First-principles data

Task: estimate the r2SCAN meta-GGA result for a Sn-on-Bi substitution in Na₂Li₂CaBi₂ intermetallic (space group R3̄m, No. 166) (1 in every 8 substituted).
Answer: substitution energy 1.33 eV

Task: estimate the r2SCAN meta-GGA result for an Al-on-Si substitution in Hg₄SiSe₆ (space group Cc, No. 9) (1 in every 4 substituted) (remark: doubtful: it includes the strain energy of another functional's geometry).
Answer: substitution energy 0.09 eV

Q: What does r2SCAN meta-GGA give for a Ti-on-Cu substitution (site 2 of 2) in kesterite-type Cu₂ZnGeTe₄ (1 in every 8 substituted)?
A: The substitution energy is 0.03 eV.

Task: estimate the HSE06 hybrid DFT result for a Cd-on-In substitution in ScPt₆In intermetallic (space group P4/mmm, No. 123) (1 in every 4 substituted) (remark: doubtful: it includes the strain energy of another functional's geometry).
Answer: substitution energy 1.04 eV